Simulation summary

At the HSE06 level, RhAl6Ge2 (P-62m) shows a density of states within about 0.2 eV of the Fermi energy of 0.154 states/eV per atom.
According to vdW-DF3-opt2, the (001) surface plane of Ti-Cu-Al compound Ti$_{3}$CuAl$_{2}$ (P2/m) (thickness t = 13.7 Å) has a density of states within about 0.2 eV of the Fermi energy of 1.175 states/eV per atom.
At the r2SCAN level, a (10-10) film of K2AlF6 (about 10 Å thick (on the ordered crystal's own axes)) shows a density of states within about 0.2 eV of the Fermi energy of 1.490 states/eV per atom.
At the SG4 level, the (001) surface plane of ScRhAs (scandium rhodium arsenide) (Pnma) (thickness t = 11.2 Å) shows a density of states within about 0.2 eV of the Fermi energy of 0.770 states/eV per atom.
According to AM05, the (11-20) surface plane of La-In-Al compound LaInAl (P-6m2) (thickness t = 4.8 Å) has a density of states within about 0.2 eV of the Fermi energy of 1.194 states/eV per atom.
According to optB88-vdW, the Ca-Ir-In compound CaIr$_{2}$In$_{7}$ (I4/mmm) has a density of states within about 0.2 eV of the Fermi energy of 0.556 states/eV per atom.
According to r2SCAN, the (100) surface plane of WTaAs$_{3}$ (tungsten tantalum arsenide) (C2/m) (thickness t = 11.0 Å) has a density of states within about 0.2 eV of the Fermi energy of 0.529 states/eV per atom.
According to LDA, Fe$_{5}$AlSi$_{4}$ (iron aluminum silicide) (P4/mmm) has a density of states within about 0.2 eV of the Fermi energy of 0.378 states/eV per atom.
According to HSE06, the (101) surface plane of Ta-Al compound TaAl (I4$_{1}$/amd) (thickness t = 10.7 Å) has a density of states within about 0.2 eV of the Fermi energy of 0.515 states/eV per atom.
According to TM, Ti$_{4}$C$_{2}$GeSn (P-6m2) has a density of states within about 0.2 eV of the Fermi energy of 0.415 states/eV per atom.
At the PBEsol level, the (001) surface plane of Fe-Cu compound FeCu$_{8}$ (I4/mmm) (thickness t = 3.5 Å) (remark: not the ground state; doubtful) shows a density of states within about 0.2 eV of the Fermi energy of 0.753 states/eV per atom.
At the PBEsol level, the (11-20) surface plane of TaW$_{3}$N$_{4}$ (tantalum tungsten nitride) (P-6m2) (thickness t = 5.7 Å) shows a density of states within about 0.2 eV of the Fermi energy of 0.488 states/eV per atom.
According to HSE06, the (100) surface plane of ZrNiGe (zirconium nickel germanide) (P4/nmm) (thickness t = 13.3 Å) has a density of states within about 0.2 eV of the Fermi energy of 0.507 states/eV per atom.
According to r2SCAN, the Ag-Cu compound Ag$_{8}$Cu (P-31m) has a density of states within about 0.2 eV of the Fermi energy of 0.233 states/eV per atom.
At the r2SCAN level, the (010) surface plane of Hf$_{3}$Ti$_{2}$C$_{2}$N$_{3}$ (Imm2) (thickness t = 8.9 Å) (remark: doubtful) shows a density of states within about 0.2 eV of the Fermi energy of 0.233 states/eV per atom.
According to GAM, the (010) surface plane of Rh-Co-Pt compound RhCo$_{4}$Pt$_{3}$ (C2/m) (thickness t = 6.6 Å) has a density of states within about 0.2 eV of the Fermi energy of 1.223 states/eV per atom, a spin polarisation near the Fermi level of -66.92 % and a maximum site-projected spin moment of 2.123 μB.